Calculated properties

Task: estimate the HISS result for interstitial O in amorphous InGaZnO4 of low density (5.53 g/cm³) (at a site where it rests at charge 0 as a peroxide ion, with O bonded to Zn at 1.96 Å, In at 2.13 Å, and O bonded to In at 2.18 Å, In at 2.24 Å, In at 2.33 Å) (remark: a learned potential made the glass; not checked against measurements, and a related check on crystals missed; one site in one model; includes a lasting rearrangement of the glass).
Answer: transition level below conduction band (0/-2) 1.28 eV and transition level above valence band (0/-2) 2.17 eV

Q: What does HISS give for oxygen vacancy (V_O) in amorphous indium gallium zinc oxide with In:Ga:Zn = 1:3:2 (168-atom supercell, sample 1) (remark: a learned potential made the glass; not checked against measurements; corrected for the glass's own relaxation)?
A: The transition level below conduction band (+2/0, between each charge's most stable site) is 0.11 eV.

Task: estimate the DD-PBE0 result for substitutional F on the O site in amorphous Ga-Zn-O (Ga:Zn = 1:2) (4-fold O site, pre-defect Zn–O distances 1.95/1.97/2.00/2.02 Å) (remark: a learned potential made the glass; not checked against measurements; one site in one model; one of its charges may have a lower form; includes a lasting rearrangement of the glass).
Answer: transition level below conduction band (+1/-1) -0.56 eV

Task: estimate the r²SCAN result for O interstitial in amorphous In-Ga-Zn-O (In:Ga:Zn = 2:1:2) (where the defect of charge 0 is a peroxide species, each O coordinated to Zn and In, the first at 2.00 and 2.14 Å, the second at 1.93 and 2.27 Å, respectively) (remark: a learned potential made the glass; not checked against measurements, and a related check on crystals missed; a single hole may be bound too weakly; one site in one model; includes a lasting rearrangement of the glass).
Answer: transition level below conduction band (-1/-2) 0.54 eV and transition level above valence band (-1/-2) 0.67 eV

Task: estimate the HSE result for self-trapped holes (a peroxide at charge +2) in amorphous Ga-Zn oxide (Ga:Zn = 1:5) (within a few Å of an O site at E_V, original Zn–O bond distances 1.90/1.98/1.98/2.01 Å) (remark: a learned potential made the glass; not checked against measurements, and a related check on crystals missed; one site in one model).
Answer: transition level below conduction band (+2/0) 1.72 eV and transition level above valence band (+2/0) 0.82 eV

Q: What does DD-PBE0 give for amorphous indium zinc oxide (In:Zn = 2:1 in atomic ratio) with interstitial oxygen (at a site where it rests at charge 0 as a peroxide ion, with O bonded to In at 2.16 Å, In at 2.36 Å, In at 2.43 Å, In at 2.57 Å, and O bonded to In at 2.20 Å, In at 2.31 Å) (remark: a learned potential made the glass; not checked against measurements, and a related check on crystals missed; a single hole may be bound too weakly; one site in one model; includes a lasting rearrangement of the glass; a lower form of another sort isn't counted)?
A: The transition level below conduction band (0/-1) is 0.43 eV and the transition level above valence band (0/-1) is 2.11 eV.

Task: estimate the HISS result for the fluorine-on-oxygen substitutional defect in amorphous indium-gallium-zinc oxide (In:Ga:Zn molar ratio of 1:4:1) (on a host O site, original nearest neighbours Ga (1.82 Å), Ga (1.83 Å) and Zn (2.02 Å)) (remark: a learned potential made the glass; not checked against measurements; one site in one model; one of its charges may have a lower form; the ion has left its site, so it's more like an interstitial near a neutral vacancy; it settled at another place or with other bonds; includes a lasting rearrangement of the glass).
Answer: transition level below conduction band (+1/-1) -0.23 eV

Q: What does HSE give for oxygen vacancy in amorphous mixed In–Si oxide, metal ratio In:Si = 14:1 (mean for 11 oxygen sites, each surrounded by 4 In) (remark: a learned potential made the glass; not checked against measurements; the RPA puts such levels lower in energy; leaves out sites that trap nothing; some of its traps are shallow in r2SCAN, and may ionise in a larger cell)?
A: The transition level below conduction band (+2/0) is -0.66 eV and the transition level below conduction band (+2/0, after any downhill hop at each charge) is -0.74 eV.

Task: estimate the HSE result for amorphous indium tungsten oxide (In:W = 14:1 in atomic ratio) with interstitial hydrogen (per-site values, averaged) (remark: a learned potential made the glass; not checked against measurements; the RPA puts such levels lower in energy; single trapped electrons weren't searched, and may be lower in hybrids).
Answer: transition level below conduction band (+1/-1, counting only the hydride at -1) -1.16 eV

Q: What does HSE give for an O vacancy in amorphous In-Hf oxide (In:Hf = 5:1) (mean over 5 sites with 3 In around the O site) (remark: a learned potential made the glass; not checked against measurements; the RPA puts such levels lower in energy; leaves out sites that trap nothing; some of its traps are shallow in r2SCAN, and may ionise in a larger cell)?
A: The transition level below conduction band (+2/0) is -0.22 eV, the transition level below conduction band (+2/0, after any downhill hop at each charge) is -0.40 eV and the transition level below conduction band (+2/0, with both charges kept at one site) is -0.12 eV.

Task: estimate the HSE result for Ta at an interstitial site in B-Nb2O5 (C2/c) (remark: not converged with the cell's size; a lower state may be missing; spin-orbit coupling matters here, and is left out; less sure for a partly filled d or f shell; a charge may not be stable; the host's gap is unsure; the guest may have taken a host atom's site; this method missed its lab check).
Answer: transition level below conduction band (+2/+1) 0.48 eV

Q: What does DD-PBE0 give for a molecule of O2 occupying an interstice in an amorphous oxide of In and Zn in the atomic ratio 1:1 (at a site beside a void where it rests at charge 0 as a triplet O2 molecule, with O bonded to no metal, and O bonded to In at 2.41 Å, In at 2.62 Å) (remark: a learned potential made the glass; not checked against measurements, and a related check on crystals missed; one site in one model)?
A: The transition level below conduction band (0/-2) is 0.70 eV, the transition level below conduction band (0/-1) is 1.14 eV and the transition level below conduction band (-1/-2) is 0.25 eV.